Simulation summary

fluorinated monoclinic HfO2(-111) surface (18.3 F/nm²), N atom (bonded to 2 C and Hf, and to Hf of the surface) of intact adsorbed Hf(NEtMe)4, adsorbate coverage of 0.76 per nm² / r²SCAN ΔSCF on r²SCAN+rVV10 geometries (remark: not checked against measurements; the surface is metastable, as it has a lower form; a bond of the surface opens) / ΔBE(N 1s) relative to N bonded to 2 C and 1 Hf in Hf(NEtMe)4(g): 2.31 eV / initial-state term ΔE_init of the N 1s binding-energy shift from N with 2 C and one Hf as nearest neighbours in Hf(NEtMe)4 vapour: 3.11 eV / final-state contribution to the N 1s core-level shift relative to N bonded to 2 C and Hf in gas-phase Hf(NEtMe)4: -0.80 eV
hydroxylated anatase TiO2(001), with 4.7 terminal OH per nm², N atom (in C4H13N2Si; bonded to 2 C and Si) of the adsorbed product of the step O-H* + SiH(NMe2)3 → O-SiH(NMe2)2* + HNMe2, coverage 0.78 per nm² / r²SCAN ΔSCF on r²SCAN+rVV10 geometries (remark: not checked against measurements; the real surface's full reconstruction is left out; the product may have lower forms) / N 1s XPS chemical shift vs. gas-phase SiH[N(CH3)2]3 (N bonded to 2 C and Si): 0.15 eV / N 1s core-level shift in the initial-state approximation, referenced to N bonded to 2 C and Si in gaseous HSi(NMe2)3: 1.07 eV / final-state effect in the N 1s core-level binding energy shift with respect to N coordinated to 2 C and Si in gas-phase 3DMAS: -0.92 eV
β-Si3N4(0001) (6.0 NH2/nm², 6.0 NH/nm²), N atom (in C8H21N3Ta; bonded to C and Ta) of the adsorbed product of the step N-Ta(NtBu)(NEt2)2* + NH3 → N-Ta(NtBu)(NH2)(NEt2)* + HNEt2 (earlier: Ta(NtBu)(NEt2)3 binds at N-H and loses NEt2 as HNEt2), adsorbate coverage of 0.67 per nm² / PBEsol ΔSCF on r²SCAN+rVV10 geometries (remark: not checked against measurements; the product may have lower forms) / core-level N 1s binding-energy shift (relative to N bonded to C and Ta in gaseous Ta(NtBu)(NEt2)3): -0.71 eV
dehydrated a-SiO2 surface carrying free OH groups (1.4 per nm²) alongside strained, exposed Si atoms, N atom (in C2H8NSi; bonded to 2 C and Si) of reacted SiH3(NMe2) (split into C2H8NSi (on O) and H (on Si)), adsorbate coverage of 0.69 per nm² / PBEsol ΔSCF on r²SCAN+rVV10 geometries (remark: not checked against measurements; one small patch, and a learned potential made the glass; the surface is metastable, as it has a lower form; other products may be lower) / core-level N 1s binding-energy shift (relative to N bonded to 2 C and Si in gaseous SiH3(NMe2)): -0.06 eV
gallium(III) nitride (GaN), v_N-H_i, charge +2, atom: N with 4 Ga at 1.88 to 2.00 Å, 3.2 Å from the defect / PBEsol ΔSCF on r²SCAN geometries (remark: such values missed their lab check; the H fills the vacancy) / ΔBE(N 1s) vs. defect-free bulk: 0.94 eV
0.25 ML O(hcp)/Ru(0001)-(2×2), N atom (bonded to 2 C and Si, and to Ru of the surface) of intact adsorbed SiH2(NEt2)2, adsorbate coverage of 0.57 per nm² / r²SCAN ΔSCF on r²SCAN+rVV10 geometries (remark: not checked against measurements; partly dissociated, with a bond stretched by over 18%; at best metastable, as a reacted form is lower; a bond of the surface opens) / core-level N 1s binding-energy shift (relative to N bonded to 2 C and Si in gaseous SiH2(NEt2)2, after adding the adsorbate-free surface's work function): 0.18 eV / initial-state part of the N 1s shift (relative to N bonded to 2 C and Si in gaseous SiH2(NEt2)2, after adding the adsorbate-free surface's work function): 2.84 eV / final-state (screening) part of the N 1s shift (relative to N bonded to 2 C and Si in gaseous SiH2(NEt2)2, after adding the adsorbate-free surface's work function): -2.66 eV
amorphous InGaZnO4 surface at a coverage of 6.9 OH per nm², N atom (in C6H16HfN2; bonded to 2 C and Hf, and to Ga of the surface) of the adsorbed product of the step O-H* + O-Hf(NEtMe)3* → (O)2Hf(NEtMe)2* + HNEtMe (earlier: Hf(NEtMe)4 binds at O-H and loses NEtMe as HNEtMe), adsorbate coverage of 0.86 per nm² / PBEsol ΔSCF on r²SCAN+rVV10 geometries (remark: not checked against measurements; one small patch, and a learned potential made the glass; the surface is metastable, as it has a lower form; the product may have lower forms) / ΔBE(N 1s) relative to N bonded to 2 C and 1 Hf in Hf(NEtMe)4(g): 0.95 eV
hydrogen-passivated Si(100)-2×1 surface with a single H on every dimer atom, N atom (bonded to 2 H, and to Si of the surface) of intact adsorbed NH2, adsorbate coverage of 0.85 per nm² / HSE06 ΔSCF on r²SCAN+rVV10 geometries (remark: not checked against measurements; at best metastable, as a reacted form is lower; a bond of the surface opens) / N 1s CLS relative to N coordinated to 3 H in an isolated NH3 molecule: -2.49 eV
Al0.25Ga0.75N capped with Si3N4 on its polar surfaces, N atom (bonded to 4 Si at 1.73 to 1.97 Å; 3.0 Å from the defect's centre; 4.1 Å into the amorphous Si3N4 from the interface at the N face (000-1) of Al0.25Ga0.75N) at interstitial H (charge -1; 5.4 Å into the amorphous Si3N4 from the interface at the N face (000-1) of Al0.25Ga0.75N) in a stack / HSE06 ΔSCF (remark: atoms' shifts narrowly missed their lab check; one small model of the interface; includes a wider rearrangement of the stack) / EB(N 1s, with defect) − EB(N 1s, same atom without defect): 1.23 eV
SiO2 on Si3N4, N atom (bonded to 2 Si at 1.72 to 1.77 Å and 1 Sb at 2.18 Å; bonded to the added Sb; 5.1 Å into the amorphous Si3N4 from the other interface) at a Si dangling bond (backed by three N) with Sb in place of the Si (charge 0; 6.6 Å into the amorphous Si3N4 from the interface) in a stack / HSE06 ΔSCF (remark: atoms' shifts narrowly missed their lab check; one small model of the interface) / N 1s core-level shift with respect to the mean binding energy in the interior of a-Si3N4 without the defect: -0.30 eV
hydroxylated monoclinic ZrO2(001), with 7.5 bridging OH per nm², N atom (in C8H24N4Ta; bonded to 2 C and Ta; one of 2 alike) of the adsorbed product of the step O-H* + Ta(NMe2)5 → O-Ta(NMe2)4* + HNMe2, coverage 0.93 per nm² / r²SCAN ΔSCF on r²SCAN+rVV10 geometries (remark: not checked against measurements; the product may have lower forms) / N 1s core-level shift vs. N bonded to 2 C and Ta in gas-phase Ta(NMe2)5, averaged over 5 such atoms: -0.14 eV / ΔBE_initial(N 1s) vs. N bonded to 2 C and Ta in gas-phase Ta(NMe2)5, 5-atom mean: 0.89 eV / screening contribution to the N 1s binding-energy shift relative to N bonded to 2 C and Ta in pentakis(dimethylamido)tantalum vapour, averaged over 5 such atoms: -1.03 eV
pristine AlN (10-10) facet, N atom (bonded to 2 C and Si, and to Al of the surface) of intact adsorbed SiH3(NMe2), adsorbate coverage of 1.08 per nm² / r²SCAN ΔSCF on r²SCAN+rVV10 geometries (remark: not checked against measurements; at best metastable, as a reacted form is lower) / core-level N 1s binding-energy shift (relative to N bonded to 2 C and Si in gaseous SiH3(NMe2)): -0.42 eV / initial-state part of the N 1s shift (relative to N bonded to 2 C and Si in gaseous SiH3(NMe2)): 1.42 eV / final-state (screening) part of the N 1s shift (relative to N bonded to 2 C and Si in gaseous SiH3(NMe2)): -1.84 eV
GaN capped with SiO2 on its polar surfaces, N atom (bonded to 1 Ge at 1.79 Å and 3 Ga at 1.97 to 2.01 Å; bonded to the added Ge; 1.6 Å into the GaN from the interface at the Ga face (0001) of GaN) at a Ga dangling bond (backed by three N) with Ge in place of the Ga (charge +2; 1.2 Å into the GaN from the interface at the Ga face (0001) of GaN) in a stack / PBEsol ΔSCF on HSE06 geometries (remark: atoms' shifts narrowly missed their lab check; one small model of the interface) / EB(N 1s, with defect) − EB(N 1s, same atom without defect): 1.91 eV / contribution of initial-state effects to the nitrogen 1s XPS shift compared with the same atom without the defect: 2.07 eV / final-state contribution to the N 1s core-level shift relative to the same atom without the defect: -0.16 eV
hydroxylated hexagonal La2O3(0001), with 10.0 OH per nm², N atom (in C4H12N2Ti; bonded to 2 C and Ti; accepting an H bond from O; one of 2 alike) of the adsorbed product of the step O-H* + O-Ti(NMe2)3* → (O)2Ti(NMe2)2* + HNMe2 (earlier: Ti(NMe2)4 binds at O-H and loses NMe2 as HNMe2), coverage 0.83 per nm² / HSE06 ΔSCF on r²SCAN+rVV10 geometries (remark: not checked against measurements; one of several forms of this termination; the surface is metastable, as it has a lower form; the product may have lower forms; a little less sure, as it converged slowly) / N 1s BE shift (ref. N bonded to 2 C and Ti in TDMAT gas): -1.25 eV
hydroxylated β-Ga2O3(010), with 5.8 terminal OH and 5.8 bridging OH per nm², N atom (in C6H18N3Zr; bonded to 2 C and Zr, and to Ga of the surface) of the adsorbed product of the step O-H* + Zr(NMe2)4 → O-Zr(NMe2)3* + HNMe2, coverage 0.73 per nm² / PBEsol ΔSCF on r²SCAN+rVV10 geometries (remark: not checked against measurements; the product may have lower forms) / N 1s BE shift vs. N bonded to 2 C and Zr in TDMAZ vapor: -0.22 eV
α-Al2O3 (0001) (hydroxylated, bridging OH: 15.3 nm⁻²), N atom (in a molecule with no bond to the surface; bonded to 2 N; accepting an H bond from O) of intact adsorbed benzotriazole, adsorbate coverage of 0.73 per nm² / r²SCAN ΔSCF on r²SCAN+rVV10 geometries (remark: not checked against measurements) / core-level N 1s binding-energy shift (relative to N bonded to 2 N in gaseous benzotriazole): -1.26 eV / initial-state part of the N 1s shift (relative to N bonded to 2 N in gaseous benzotriazole): -0.32 eV / final-state (screening) part of the N 1s shift (relative to N bonded to 2 N in gaseous benzotriazole): -0.94 eV
hydrogen-passivated Ge(100)-2×1 surface with a single H on every dimer atom, N atom (in C6H14N; bonded to 2 C, and to Ge of the surface) of the adsorbed product of the step Ge-H* + SiH3(NiPr2) → Ge-NiPr2* + SiH4, adsorbate coverage of 0.78 per nm² / r²SCAN ΔSCF on r²SCAN+rVV10 geometries (remark: not checked against measurements; the product may have lower forms) / ΔBE(N 1s) vs. N bonded to 2 C and Si in SiH3(NiPr2)(g): -1.58 eV / initial-state N 1s core-level binding-energy shift (reference: N bonded to 2 C and Si in gaseous SiH3(NiPr2)): 0.56 eV / screening (final-state) component of the N 1s XPS shift relative to N bonded to 2 C and Si in free SiH3(NiPr2) molecules: -2.14 eV